First-principles data

Q: What does r2SCAN meta-GGA give for substitutional magnesium (Mg_In) with additional hydrogen near the a-Al2O3/a-In3GaZn2O8 heterointerface (2.4 Å from interface 1 on the amorphous In3GaZn2O8 side) (remark: one site in one model; a metastable level in HSE06; the glass itself may hold the carrier; the same calculation in HSE06 missed its lab check)?
A: The transition level above valence band of amorphous In3GaZn2O8 (+2/+1) is 0.35 eV.

Task: estimate the r2SCAN meta-GGA result for an O vacancy with 2 N in place of 2 O beside it near the interface of amorphous HfO2 on amorphous In3GaZn2O8 (0.1 Å from interface 1 on the amorphous HfO2 side) (remark: one site in one model; the glass itself may hold the carrier; the defect moves or rebonds away from this site; an unsure charge correction; the same calculation in HSE06 missed its lab check).
Answer: transition level above valence band of amorphous In3GaZn2O8 (+4/+3) 0.45 eV